DFT results

a free-standing (111) film of 6 cation layers cut from polar orthorhombic (Pca21) HfO2, polar axis c, bare
functional: r2SCAN+rVV10
remark: not checked against measurements
average bond length d_avg in cation layer 1 counted from the face on the positive side of the polarization: 2.104 angstrom
average bond length d_avg in cation layer 2 counted from the face on the positive side of the polarization: 2.121 angstrom
average bond length d_avg in cation layer 3 counted from the face on the positive side of the polarization: 2.124 angstrom
average bond length d_avg in cation layer 4 counted from the face on the positive side of the polarization: 2.122 angstrom
average bond length d_avg in cation layer 5 counted from the face on the positive side of the polarization: 2.124 angstrom
average bond length d_avg in cation layer 6 counted from the face on the positive side of the polarization: 2.106 angstrom